Computed values

Na2HSI (P21/m), point defect P_S, site fraction 1/8; PBEsol; calculated widest gap near the Fermi level 2.248 eV; calculated gap between filled and empty levels 0.254 eV
LiNbO2 (R3m), Ta substituting for Nb, 1 in 13; HSE06; calculated widest gap near the Fermi level 2.459 eV; calculated gap between filled and empty levels 2.459 eV
Pb7STe6 (P-1), neutral point defect v_Pb (site 1 of 4), supercell of 28 atoms; HSE06; calculated widest gap near the Fermi level 1.138 eV; calculated gap between filled and empty levels 0.000 eV
orthorhombic SiSe2, point defect Pd_Si, site fraction 1/16; PBEsol; calculated widest gap near the Fermi level 0.718 eV; calculated gap between filled and empty levels 0.473 eV [observed: undoped SiSe2 (phase not stated): band gap = 2.4 eV]
HfZrO4 (I41md), neutral Cu interstitial, 24-atom cell; MS-PBEl; calculated widest gap near the Fermi level 2.394 eV; calculated gap between filled and empty levels 0.265 eV
InAl3P4 (R3m), neutral P vacancy (site 3 of 4), 32-atom cell; HISS; calculated widest gap near the Fermi level 0.643 eV; calculated gap between filled and empty levels 0.000 eV
Ge3P4 (P-43m); HSE06; calculated widest gap near the Fermi level 0.782 eV; calculated gap between filled and empty levels 0.782 eV
SrWO4 (C2/c), Ti substituting for Sr, 1 in 4; RS-DDH; calculated widest gap near the Fermi level 3.626 eV; calculated gap between filled and empty levels 1.780 eV; net spin moment of the cell 2 μB; largest spin moment on one atom 1.393 μB